Q: What does learned potential, on a structure that it relaxed and DFT didn't give for the (10-10) surface of CaCu5-type LaCu5 (P6/mmm)?
A: The adsorption energy of atomic carbon with the structure optimized and evaluated by a machine-learning potential is 2.52 eV.

Task: estimate the PET-MAD, on a structure that it relaxed and DFT didn't result for a tetragonal In1 Pd7 Po2(001) slab (P4mm).
Answer: adsorption energy of atomic carbon with the structure optimized and evaluated by a machine-learning potential 3.81 eV, MLIP adsorption energy of CO (MLIP-relaxed structure) -0.99 eV and MLP-predicted E_ad of C minus that of CO on the MLP-relaxed structure 4.80 eV

Q: What does PET-MAD, on a structure that it relaxed and DFT didn't give for a Cu2Sb-type Mn2Sb(001) slab?
A: The adsorption energy of atomic carbon with the structure optimized and evaluated by a machine-learning potential is 2.78 eV, the MLIP adsorption energy of CO (MLIP-relaxed structure) is -2.18 eV and the MLP-predicted E_ad of C minus that of CO on the MLP-relaxed structure is 4.96 eV.

Q: What does PET-MAD, on a structure that it relaxed and DFT didn't give for the (111) surface of ThRu2B2 (Fddd)?
A: The adsorption energy of atomic carbon with the structure optimized and evaluated by a machine-learning potential is 1.79 eV.

Q: What does learned potential, on a structure that it relaxed and DFT didn't give for the (10-10) surface of Pr2NiAs2 (P63/mmc)?
A: The adsorption energy of atomic carbon with the structure optimized and evaluated by a machine-learning potential is 2.50 eV, the MLIP adsorption energy of CH3 (MLIP-relaxed structure) is -0.39 eV and the MLP-predicted E_ad of C minus that of CH3 on the MLP-relaxed structure is 2.88 eV.

Q: What does learned potential, on a structure that it relaxed and DFT didn't give for the (010) surface of Mg3Pd2Pt (Cmmm)?
A: The adsorption energy of atomic carbon with the structure optimized and evaluated by a machine-learning potential is 3.34 eV, the MLIP adsorption energy of CH3 (MLIP-relaxed structure) is 0.74 eV and the MLP-predicted E_ad of C minus that of CH3 on the MLP-relaxed structure is 2.61 eV.

Q: What does PET-MAD, on a structure that it relaxed and DFT didn't give for a CaF2-type FeSi2(111) slab?
A: The adsorption energy of atomic carbon with the structure optimized and evaluated by a machine-learning potential is 3.41 eV, the adsorption energy of atomic oxygen with the structure optimized and evaluated by a machine-learning potential is -0.11 eV and the difference in adsorption energies E_ad(C) − E_ad(O) predicted by an ML potential on its own relaxed structures is 3.51 eV.

Q: What does PET-MAD, on a structure that it relaxed and DFT didn't give for an orthorhombic Ni4 Sb1 Sm1(010) slab (Cmmm)?
A: The adsorption energy of atomic carbon with the structure optimized and evaluated by a machine-learning potential is 1.86 eV, the adsorption energy of atomic oxygen with the structure optimized and evaluated by a machine-learning potential is -0.45 eV and the difference in adsorption energies E_ad(C) − E_ad(O) predicted by an ML potential on its own relaxed structures is 2.31 eV.

Q: What does learned potential, on a structure that it relaxed and DFT didn't give for a Heusler Ni2MnSb(210) slab (Fm-3m)?
A: The adsorption energy of atomic carbon with the structure optimized and evaluated by a machine-learning potential is 1.48 eV, the adsorption energy of atomic oxygen with the structure optimized and evaluated by a machine-learning potential is -0.40 eV and the difference in adsorption energies E_ad(C) − E_ad(O) predicted by an ML potential on its own relaxed structures is 1.88 eV.

Q: What does learned potential, on a structure that it relaxed and DFT didn't give for a hexagonal Ga2 Ge1 Pt2(0001) slab (P63/mmc)?
A: The adsorption energy of atomic carbon with the structure optimized and evaluated by a machine-learning potential is 4.26 eV, the MLIP adsorption energy of CH3 (MLIP-relaxed structure) is 0.52 eV and the MLP-predicted E_ad of C minus that of CH3 on the MLP-relaxed structure is 3.74 eV.

Task: estimate the learned potential, on a structure that it relaxed and DFT didn't result for an orthorhombic In2 La1 Rh1(112) slab (Cmcm).
Answer: adsorption energy of atomic carbon with the structure optimized and evaluated by a machine-learning potential 3.17 eV, MLIP adsorption energy of CH3 (MLIP-relaxed structure) 0.54 eV and MLP-predicted E_ad of C minus that of CH3 on the MLP-relaxed structure 2.63 eV

Task: estimate the PET-MAD, on a structure that it relaxed and DFT didn't result for a tetragonal Co2 Gd1 Ge2(001) slab (I4/mmm).
Answer: adsorption energy of atomic carbon with the structure optimized and evaluated by a machine-learning potential 3.01 eV, MLIP adsorption energy of CH3 (MLIP-relaxed structure) 0.26 eV and MLP-predicted E_ad of C minus that of CH3 on the MLP-relaxed structure 2.75 eV

Task: estimate the PET-MAD, on a structure that it relaxed and DFT didn't result for a tetragonal La1 P2 Rh2(100) slab (P4/nmm).
Answer: adsorption energy of atomic carbon with the structure optimized and evaluated by a machine-learning potential 2.56 eV, MLIP adsorption energy of CH3 (MLIP-relaxed structure) 0.23 eV and MLP-predicted E_ad of C minus that of CH3 on the MLP-relaxed structure 2.33 eV

Q: What does learned potential, on a structure that it relaxed and DFT didn't give for a hexagonal In2 Pt2 Sn1(0001) slab (P63/mmc)?
A: The adsorption energy of atomic carbon with the structure optimized and evaluated by a machine-learning potential is 4.54 eV, the MLIP adsorption energy of CH3 (MLIP-relaxed structure) is 0.98 eV and the MLP-predicted E_ad of C minus that of CH3 on the MLP-relaxed structure is 3.56 eV.

Task: estimate the learned potential, on a structure that it relaxed and DFT didn't result for an orthorhombic C2 La1 Ru2(111) slab (Fddd).
Answer: adsorption energy of atomic carbon with the structure optimized and evaluated by a machine-learning potential 1.95 eV, adsorption energy of atomic oxygen with the structure optimized and evaluated by a machine-learning potential -0.53 eV and difference in adsorption energies E_ad(C) − E_ad(O) predicted by an ML potential on its own relaxed structures 2.48 eV

Q: What does PET-MAD, on a structure that it relaxed and DFT didn't give for a B2 RhGa(110) slab?
A: The adsorption energy of atomic carbon with the structure optimized and evaluated by a machine-learning potential is 3.48 eV, the MLIP adsorption energy of CH3 (MLIP-relaxed structure) is 0.66 eV and the MLP-predicted E_ad of C minus that of CH3 on the MLP-relaxed structure is 2.82 eV.